With DFT (r2SCAN), we obtain for RbRhSeS in R3m a mean net atomic charge of Rb from Bader analysis of 0.77 e, a mean net atomic charge of Rh from Bader analysis of 0.47 e, a mean net atomic charge of Se from Bader analysis of -0.51 e and a mean net atomic charge of S from Bader analysis of -0.74 e.